Calculated properties

We ran r²SCAN+rVV10 on the band of the Si-O stretch of OH bonded to Si (mixed with the motion of the slab's own bonds; bend of OH bonded to Si; the 2nd highest in wavenumber of 3 such; 2 modes per cell) at the reacting site after the step O-H* + Si(nPr)(OMe)3 → O-Si(OMe)3* + C3H8 on alpha-cristobalite SiO2 (101) surface carrying 4.9 × 10¹⁴ single silanols/cm² (lateral cell size 1.6 nm²) (remark: not checked against measurements; the product may have lower forms) and found that its out-of-plane IR intensity per cell is 130 km/mol. We ran r²SCAN+rVV10 on the band of the wag of NH2 bonded to Si (mixed with the rock of CH3 bonded to Si; the lower in wavenumber of 2 such; one mode per cell) at the reacting site after the step N-H* + SiMe3(NMe2) → N-SiMe3* + HNMe2 on a-Si3N4 with 4.3 NH2 sites/nm² and 4.3 NH sites/nm² (lateral cell size 1.2 nm²) (remark: not checked against measurements; one small patch, and a learned potential made the glass; the product may have lower forms; less sure, as it couples to atoms that were held) and found that its out-of-plane IR intensity per cell is 28 km/mol. When the band of the Si-O stretch of OH bonded to Hf and Si (one mode per cell) at the reacting site before the step O-H* + O-HfCl3* → (O)2HfCl2* + HCl (earlier: HfCl4 binds at O-H and loses Cl as HCl) on (OH + H)/Si(100)-(2×1) with one pair on every dimer and all pairs oriented alike along the row (lateral cell size 1.2 nm²) is calculated with r²SCAN+rVV10 (remark: not checked against measurements), the out-of-plane IR intensity per cell is 32 km/mol.